First-principles data

FrMo2O6 (Fd-3m) by HSE06 hybrid DFT -> computed band gap in one spin channel 3.37 eV
monoclinic CoGe₂F₆ (C2/c) by r2SCAN+U -> F 2p electron count per atom (filled states) 5.6, normalized first moment of the occupied F 2p projected density of states about the VBM -4.01 eV